First-principles data

[DFT-r2SCAN] Ti3Ru2Ir (space group P4/mmm): N(EF) including spin-orbit coupling = 0.51 per eV per atom, E_coh with spin-orbit coupling = 6.28 eV/atom
[DFT-r2SCAN] Rh4SnZr3 (space group Pm, #6): N(EF) including spin-orbit coupling = 0.52 per eV per atom
[DFT-r2SCAN] Al2CoCuIr2Ti2 (space group P-4m2, #115): N(EF) including spin-orbit coupling = 0.55 per eV per atom, E_coh with spin-orbit coupling = 5.53 eV/atom
[DFT-r2SCAN] ScZrRhAu (space group P4mm): N(EF) including spin-orbit coupling = 0.82 per eV per atom
[DFT-r2SCAN] Hf5Rh4Cu (space group P4/mmm): N(EF) including spin-orbit coupling = 0.79 per eV per atom, E_coh with spin-orbit coupling = 6.24 eV/atom
[DFT-r2SCAN] Au4Ga2In (space group R-3m, #166): N(EF) including spin-orbit coupling = 0.34 per eV per atom
[DFT-r2SCAN] Au6Zn5Al (space group C2/m): N(EF) including spin-orbit coupling = 0.22 per eV per atom
[r²SCAN+rVV10] CI5Y4 (space group C2/m, #12): N(EF) including spin-orbit coupling = 0.44 per eV per atom